r2SCAN run on lithium niobium manganese hydride (Li6Nb4Mn5H30) (I-4) finished: total magnetic moment per atom = 0.00 μB per atom